1. Rb₂Cu(H₂P₂O₇)₂·2H₂O (space group P1̄), neutral vacancy on the O sublattice, 2i, frac. coords. 0.06 0.21 0.74, μ_O at the O-rich limit: DFT-r2SCAN formation energy before geometry optimization 6.44 eV, variation of the total magnetic moment 0.0 μ_B
2. Zn₃BeTe₄ (space group I4̄2m), N atom occupying a Te lattice site: r²SCAN+rVV10 with HSE06 band edges acceptor ionization energy (0/−) 0.07 eV, acceptor level (0/−) below Ec 2.71 eV
3. C (space group Fd-3m), N on C's site next to S on C's site: DFT-r2SCAN metastable donor level (+/0) above Ev 3.67 eV
4. Sr2Ge3O8 (space group C2/m), C on O's site, site 4i at 0.09 0 0.4: r²SCAN with HSE06 band edges ZPL (h⁺ capture at q = +2) 2.34 eV, reorganization energy for hole capture by the q = +2 defect 2.32 eV
5. SrMgGe(100) surface (space group Pnma), terminated by Sr over Mg: DFT-r2SCAN surface energy γ 0.80 J/m2
6. zinc-blende SiGe (space group F-43m), B on Si's site next to C on Si's site, an ordered alloy: DFT-HSE06 (remark: B_Si–C_Si(-1) can rearrange into a lower defect; shallow levels aren't counted) only stable charge state -1 e
7. Ca₃Al₃NbSi₂O₁₄(101̄0) surface (space group P321), terminated by O over Ca: DFT-r2SCAN surface energy γ 1.12 J/m2
8. Ti₂CO(0001) surface (space group R3m), terminated by Ti over C: DFT-r2SCAN vacuum work function 4.70 eV
9. half-Heusler ZrRhSb, Se atom occupying a Sb lattice site: DFT-HSE06 (remark: further charges may be stable) donor level (+/0) above Ev 1.49 eV, donor ionization energy (+/0) 0.05 eV
10. 4H-SiC, vacancy on the C sublattice, site 2a: 0 0 0.19: r²SCAN with HSE06 band edges number of unpaired electrons (q = +2) 0.00, number of unpaired electrons (q = +1) 1, number of unpaired electrons (q = 0) 0.00, number of unpaired electrons (q = -1) 1, number of unpaired electrons (q = -2) 0.00
11. BaSn2S4 (space group Pnma), (100) surface, ending in Ba over 2 S: r²SCAN+rVV10 calculated electronic band gap of the surface 1.52 eV
12. quartz-type GeO₂, defect pair of a Si atom occupying a Ge lattice site and an Y atom occupying a Ge lattice site: PBE0 (remark: Si_Ge–Y_Ge can rearrange into a lower defect; the host may rearrange around Si_Ge–Y_Ge(+1)) donor level (+/0) above Ev 1.51 eV
13. Ta (space group Im-3m), Sn migration by the vacancy mechanism, bcc, on Ta's site, paired with a vacancy of Ta: DFT-r2SCAN ΔEm for 3D migration 1.02 eV, highest TS energy among impurity hops 0.72 eV, activation energy for diffusion 3.72 eV, vacancy formation energy 3.05 eV, solute-vacancy binding energy (positive = attractive) 0.34 eV
14. BaZrF6 (space group Cmme), (201) surface, ending in 4 F over 2 F: DFT-r2SCAN shift of the outer F atoms toward the vacuum, relative to the slab midplane 0.04 Å
15. wurtzite GaN (space group P6₃mc), interstitial Ga: r²SCAN with HSE06 band edges (remark: further charges may be stable) emission FWHM at 300 K for hole capture in charge state +2 0.53 eV
16. Sr₅SeS₄ (space group C2/m), vacancy on the Se sublattice: DD-RSH-CAM (remark: further charges may be stable) double donor level (2+/+) above Ev 2.09 eV, double donor level (2+/+) below Ec 1.98 eV, donor level (+/0) above Ev 3.26 eV, donor ionization energy (+/0) 0.81 eV